1. Y4ScAs5 in I4/m, Hf substituting for Sc, 1 in 4: BEEF-vdW (remark: doubtful: it includes the strain energy of another functional's geometry) substitution energy 0.65 eV
2. FeAsO$_{4}$ in C2, No. 5, Fe-site Sn (Sn$_{Fe}$), 1 in 4: DD-RSH-CAM computed widest gap near the Fermi level 5.346 eV, computed gap between filled and empty levels 1.253 eV, net spin moment of the cell 4 μB, largest spin moment on one atom 4.307 μB
3. gahnite (ZnAl$_{2}$O$_{4}$), Zn-site Rh (Rh$_{Zn}$), 1 in 8: r2SCAN meta-GGA net spin moment of the cell 3 μB, largest spin moment on one atom 2.223 μB
4. Cs$_{2}$WO$_{2}$F$_{4}$ in C2/m, No. 12: r2SCANh computed widest gap near the Fermi level 3.776 eV, computed gap between filled and empty levels 3.776 eV
5. BaAuCu in P$\bar{6}$m2, No. 187, neutral Au-on-Cu antisite (Au$_{Cu}$), 24-atom cell, from the pure elements: PET-OMat-S (machine-learned potential) defect formation energy -0.96 eV
6. (11$\bar{2}$0) LiInSe$_{2}$ surface in R$\bar{3}$m, No. 166, 11.7 Å film: DFT (PBEsol) ionization potential 5.36 eV
7. Ti4NiAl7 in Immm: EAM (force field) shear modulus (Hill average) 29.28 GPa, Young's modulus (Hill average) 76.83 GPa, Poisson's ratio (Hill average) 0.312, longitudinal speed of sound in a polycrystal 5.402 km/s, transverse speed of sound in a polycrystal 2.825 km/s, elastic Debye temperature 369.2 K
8. (001) AuAg surface in Pmma, No. 51, 10.0 Å film: v2-sregTM (remark: doubtful) work function 4.87 eV
9. La$_{2}$PtGe$_{3}$ in Pmm2, No. 25: HSE03 density of states within about 0.4 eV of the Fermi level 0.384 states/eV per atom
10. ZrCo$_{2}$Zn in P4/mmm, No. 123: HISS density of states within about 0.4 eV of the Fermi level 0.201 states/eV per atom
11. (100) CaRhSb$_{2}$ surface in P4/nmm, No. 129, 8.6 Å film: PET-OMAD-S (machine-learned potential) surface energy 0.68 J/m²
12. InGa7Te2Se6 in P1, Sb substituting for Te (next to 1 Ga and 2 In), 1 in 4: PBEsol+D3(BJ) (remark: doubtful: it includes the strain energy of another functional's geometry) substitution energy 0.98 eV